r²SCAN run on monoclinic PbNi3O6 (C2/m) finished: highest magnetic moment on any atom = 1.58 Bohr magnetons, net magnetization = 0.00 T, ferromagnetic stabilization energy relative to the lowest competing magnetic order = -12 meV per magnetic atom
rev-vdW-DF2 run on monoclinic KTl2OsO6 (C2/m) finished: E_form = -1.08 eV atom⁻¹